First-principles data

r²SCAN run on GaP (#216), three-layer (111) twin lamella, both interfaces combined, period 57 Å (remark: not checked against measurements) finished: calculated band gap narrowing = 0.030 eV, valence band edge relative to the perfect crystal's = 0.018 eV, conduction band edge relative to the perfect crystal's = -0.013 eV
HSE06 on r2SCAN+rVV10 geometries run on (Be, O)-codoped GaN in the layered hexagonal structure (buckling fixed at zero, 2.08% cation and 2.08% anion substitution, respectively), zero pressure, one Ga47BeN47O SQS (remark: not checked against measurements) finished: highest filled level relative to the wurtzite phase's (aligned at the anions) = 0.50 eV, lowest empty level relative to the wurtzite phase's (aligned at the anions) = -0.04 eV
r2SCAN with HSE06 band edges run on diamond cubic Si (#227), Na substitutional finished: transition level above valence band (+1/0) = 0.49 eV, transition level below conduction band (+1/0) = 0.65 eV, transition level above valence band (0/-1) = 0.94 eV, transition level below conduction band (0/-1) = 0.20 eV; vs expt.: Si (Fd-3m): defect level below the conduction band = 0.0315 eV (for Na, donor, electrical)
ωB97X-D3(BJ) run on gaseous Ti(SiH3)4⁻, doublet, anion of: tetrakis(silyl)titanium finished: zero-point energy = 2.540 eV
rev-vdW-DF2 run on Ta(CH3)3* → Ta(CH3)2* + CH3* on TaN(10-11) (ε phase, N-term.) (remark: this method puts whole depositions too far uphill) finished: reaction energy (each species adsorbed separately) = -0.39 eV
r2SCAN+rVV10 run on W (110), bare, tetrakis(ethylmethylamido)hafnium adsorbed on a full inhibitor layer of pyridine (bound by pyridine → C5H4N* + ½ H2; 4.7 per nm²), surface cell area 1.48 nm² finished: shortest distance from the molecule's H to an inhibitor's H = 2.17 Å, height of the precursor's Hf above the undisturbed layer's top heavy atom = 3.9 Å, net Bader charge of the adsorbed molecule = 0.00 e
GGA-PBEsol run on the C11b WSi2(110) / 4 atomic planes of bcc Ta(110) / C11b WSi2(110) junction, listed from the bottom up, matched at 3:7:3 surface cells, strained by up to 1.9%, each crystal's close-packed rows turned from the last one's by 6° then 6° (remark: the same calculation in r2SCAN missed its lab check; an idealized interface) finished: work of adhesion (between the Ta and the upper WSi2) = 4.77 J/m²
scalar-relativistic Hartree-Fock run on an isolated pair of neutral Cd and Bi atoms, lowest electronic state found, head-on collision, by centre-of-mass energy (remark: not checked against measurements; lacks spin-orbit coupling, which matters here) finished: distance of closest approach (at 1 eV) = 2.527 Å, distance of closest approach (at 3 eV) = 2.238 Å, distance of closest approach (at 10 eV) = 1.892 Å, distance of closest approach (at 30 eV) = 1.595 Å, distance of closest approach (at 100 eV) = 1.297 Å
r2SCAN+rVV10 run on a free-standing (101) film of 8 cation layers cut from polar orthorhombic (Pca21) ZrO2, polar axis c, with 3 HF taken up on each face per 37 Å² cell (remark: not checked against measurements; it may have no barrier to the lower form; only metastable) finished: change from the bulk in the spacing between cation layers 1 and 2 (counted from the polarization's positive face) = -15.1 %, change from the bulk in the spacing between cation layers 2 and 3 (counted from the polarization's positive face) = 6.0 %, change from the bulk in the spacing between cation layers 3 and 4 (counted from the polarization's positive face) = 0.9 %, change from the bulk in the spacing between cation layers 4 and 5 (counted from the polarization's positive face) = 0.9 %, change from the bulk in the spacing between cation layers 5 and 6 (counted from the polarization's positive face) = -0.6 %, change from the bulk in the spacing between cation layers 6 and 7 (counted from the polarization's positive face) = 3.5 %
transition-state theory on optB88-vdW//r2SCAN+rVV10 run on Mo (110), bare, MoOCl4 adsorbed on a full inhibitor layer of acetic acid (bound by AcOH → C2H3O* + O* + ½ H2; 3.9 per nm²), less one molecule per cell,, in-plane cell area 1.54 nm², pressure of the gas 10 Pa (remark: not checked against measurements; with estimated vibrations) finished: log10 of the equilibrium fractional coverage by the intact molecule, ignoring reactions (400 °C) = 0.0
LAK with a full core hole on r2SCAN geometries run on amorphous In-Ga-Zn oxide (In:Ga:Zn = 1:3:2), O atom (neighbours Ga at 1.91 Å (which has 4 O), Ga at 1.95 Å (4 O), Zn at 2.01 Å (4 O), In at 2.29 Å (5 O); 2.62 Å from the defect) at an O vacancy (charge 0; the missing O was bonded to 2 In, 1 Ga and 1 Zn; nearest metals In at 1.4 Å, Ga at 1.6 Å, In at 2.5 Å, Zn at 2.6 Å and Ga at 3.7 Å), 1 eV broadening, energy scale calibrated to ZnO's measured peak (remark: such values missed their lab check; a learned potential made the glass) finished: onset of the O K-edge absorption (where the cross-section reaches 0.25 Mb) = 532.45 eV, centroid of the O K-edge absorption (over 528 to 548 eV) = 538.62 eV, peak energy of the O K-edge absorption (1st of 3 peaks) = 534.8 eV, peak energy of the O K-edge absorption (2nd of 3 peaks) = 537.3 eV, peak energy of the O K-edge absorption (3rd of 3 peaks) = 544.2 eV
ωB97M-V//ωB97X-D3(BJ) run on vapor-phase N2H4 addition to WOF4 producing W(NH2NH)(OH)F4 finished: Eckart tunneling factor at the highest transition state (100 °C) = 6.4, Eckart tunneling factor at the highest transition state (200 °C) = 3, Eckart tunneling factor at the highest transition state (300 °C) = 2.1, Eckart tunneling factor at the highest transition state (400 °C) = 1.7
PBEsol (partly with r2SCAN force constants) + T-matrix and Boltzmann transport run on cubic BAs (F-43m), Sb on B's site, charge +1, 1 unpaired electron, no free-carrier scattering (remark: the same calculation in r2SCAN missed its lab check on dopants that give free carriers; leaves out scattering by the defect's spin or reorientation; from a small supercell, whose images affect the defect strongly) finished: threshold defect concentration (lowering the lattice thermal conductivity at 300 K by 10%) = 5.8e+17 cm⁻³, threshold defect concentration (lowering the lattice thermal conductivity at 300 K by 50%) = 6.1e+18 cm⁻³
HSE run on zinc blende BN, C on the B site complexed with interstitial H, minimum-energy configuration at every charge state (remark: not checked against measurements) finished: change in formation energy at a hydrostatic volume change of -1.5% (charge 0) = 182 meV, change in formation energy at a hydrostatic volume change of +1.5% (charge 0) = -179 meV, change in formation energy at -2% biaxial strain in the (001) plane in the most favourable orientation (charge 0) = 364 meV, change in formation energy at +2% biaxial strain in the (001) plane in the most favourable orientation (charge 0) = -385 meV, change in formation energy at -1% strain under uniaxial stress along [110] in the most favourable orientation (charge 0) = -34 meV, change in formation energy at +1% strain under uniaxial stress along [110] in the most favourable orientation (charge 0) = -226 meV
harmonic transition-state theory on RPBE//rev-vdW-DF2 run on the reaction RuO4* → RuO3* + O* on Al-terminated RuAl(100) precovered with 16.7 O per nm², 1.07 nm² cell (remark: the surface itself rearranges; the layer rearranges into a lower form than its reference; an adsorbed state may be short-lived; the layer has a lower arrangement that the search missed; may be too fast, as any rise to the separated fragments isn't counted; a reactant or product has no intact minimum) finished: log10 of the backward rate constant in s⁻¹ (300 °C, per site at unit coverages) = -4.9
r2SCAN+rVV10//rev-vdW-DF2 run on H-transfer step from adsorbed CH3C(CH2)C(CH3)CHO to the Ru(10-15) surface, CH3C(CH2)C(CH3)CHO* → CH3C(CH)C(CH3)CHO* + H* (remark: not checked against measurements) finished: reaction energy (each species adsorbed separately) = 0.16 eV
scalar-relativistic CCSD(T) run on an isolated pair of neutral Cl and Y atoms, lowest electronic state found, spin-unrestricted (remark: unlike r2SCAN's) finished: net number of unpaired spins (1 Å apart) = 2, net number of unpaired spins (1.2 Å apart) = 2, net number of unpaired spins (1.3 Å apart) = 0.00
HSE06 ΔSCF on r2SCAN geometries run on a-InGaZnO4 (cooling rate 270 K/ps), In atom (with a share of the trapped electrons; neighbours O at 2.15, 2.25, 2.31 and 2.47 Å; nearest metal In at 3.02 Å; 2.59 Å from the defect) at interstitial H (charge -1; as a hydroxyl; nearest metals Zn at 2.3 Å, In at 2.5 Å, In at 2.6 Å, In at 2.7 Å and In at 2.9 Å) (remark: not checked against measurements; a learned potential made the glass; metals trap two of the electrons, and in HSE06 such forms are almost never as stable as charge +1; without the cell's charged background, about 0.2 eV higher per unit of positive charge) finished: core-level In 3d binding-energy shift (relative to its element's mean in the defect-free film) = -0.21 eV
HSE run on monoclinic HfO2 (P21/c), Pd on Hf's site, net spin 0 μB at charge 0 and 1 μB at charge -1 (remark: the host also self-traps holes; such barriers missed their lab check, and real ones can be far lower) finished: classical capture barrier from the configuration-coordinate curves (hole capture at charge -1) = 0.34 eV, Marcus capture barrier (hole capture at charge -1) = 0.26 eV
optB88-vdW//rev-vdW-DF2 run on AlNi (#221), (110)-oriented surface (remark: not checked against measurements) finished: surface energy = 1.61 J/m2
r2SCAN + transition-state theory run on an O vacancy in amorphous In-Ga-Zn oxide (In:Ga:Zn = 5:1:6), mean over sites (remark: a learned potential made the glass; not checked against measurements) finished: log10 of the lowest-barrier hop's rate per second (charge +2, the vacancy moves, at 100 °C) = 6.2, log10 of the lowest-barrier hop's rate per second (charge +2, the vacancy moves, at 250 °C) = 8.1, log10 of the lowest-barrier hop's rate per second (charge +2, the vacancy moves, at 400 °C) = 9.2
optB88-vdW//rev-vdW-DF2 run on CH3OH(a) → CH2OH(a) + H(a) on the Al-terminated (110) face of Al3Ti (remark: not checked against measurements) finished: reaction energy (each species adsorbed separately) = 0.32 eV
LAK ΔSCF on r2SCAN geometries run on a-InGaZnO (In:Ga:Zn = 1:1:2), In atom (neighbours O at 2.10, 2.17, 2.21, 2.21, 2.25 and 2.28 Å; nearest metal Zn at 3.01 Å), non-defective cell, melt-quench realization 6 (remark: not checked against measurements; a learned potential made the glass) finished: core-level In 3d binding-energy shift (relative to its element's mean in the defect-free film) = 0.03 eV
r²SCAN run on antipolar Pbca-HfO2 with 12.5% of the host cations replaced by bismuth and 3.12% of the oxygen sites left vacant to compensate, zero pressure, one Hf28Bi4O62 SQS (remark: not checked against measurements) finished: energy relative to the polar Pca21 phase = 4.6 meV per formula unit
rev-vdW-DF2 run on CO2_ads on platinum (111) (remark: this method missed its lab check) finished: adsorption energy (negative if bound) = -0.17 eV, formation energy (against H2O(g), CH4(g) and H2(g)) = 1.81 eV
scalar-relativistic r2SCAN run on isolated neutral B–Re atom pair, lowest state found, E(AB) − E(A) − E(B) (remark: not checked against measurements; lacks spin-orbit coupling, which matters here) finished: interaction energy (0.7 Å apart) = 188.9 eV, interaction energy (0.8 Å apart) = 111.1 eV, interaction energy (0.9 Å apart) = 65.99 eV, interaction energy (1 Å apart) = 39.06 eV, interaction energy (1.1 Å apart) = 22.26 eV, interaction energy (1.2 Å apart) = 11.67 eV
r²SCAN run on a-InGaZnO (In:Ga:Zn = 2:2:1), O atom (bonded to 3 Ga at 1.88 to 1.95 Å), non-defective cell, melt-quench realization 7 (remark: such values missed their lab check; a learned potential made the glass) finished: quadrupole coupling C_Q of ¹⁷O = 6.27 MHz, field-gradient asymmetry η = 0.33
RPBE//r2SCAN+rVV10 run on hydroxylated β-Ga2O3(010), with 5.8 terminal OH and 5.8 bridging OH per nm², after replacing 11.6 OH per nm² by Cl, 1.37 nm² cell (remark: a rebuilt layer, which a real surface needn't reach) finished: shift of the vacuum level from the unmodified surface (against the potential deep in the slab) = 1.53 eV
LAK on r2SCAN geometries run on ZnO:Ti (P6₃mc) with [Ti] = 8.8×10²⁰ cm⁻³ (2.08% of Zn sites), periodic neutral impurities, r2SCAN lattice of the undoped host, spin-orbit coupling neglected (remark: not checked against measurements; the Fermi level is uncertain) finished: Fermi level above the conduction band edge = 1.386 eV
rev-vdW-DF2 run on AbbA CaB-stacked parallel SnS2-on-GaSe heterobilayer, stacking listed bottom to top, anions in uppercase, layers strained to a common in-plane lattice constant (remark: not checked against measurements) finished: valence band maximum relative to the vacuum above = -6.051 eV, conduction band minimum relative to the vacuum above = -5.567 eV
ωB97M-V//PBE0-D3(BJ) run on gas-phase reaction HCOOH → H2O + CO (remark: this method missed its lab check on main-group barriers) finished: activation enthalpy at 298 K (one step) = 280.7 kJ/mol
a collision-limit estimate on CCSD(T)//PBE0-D3(BJ) run on gas-phase reaction SnF2(OH)2 → SnF2(OH) + OH (remark: not checked against measurements) finished: log10 of an upper bound on the high-pressure rate constant in s⁻¹ (200 °C) = -22.7, log10 of an upper bound on the high-pressure rate constant in s⁻¹ (300 °C) = -15.6, log10 of an upper bound on the high-pressure rate constant in s⁻¹ (400 °C) = -10.6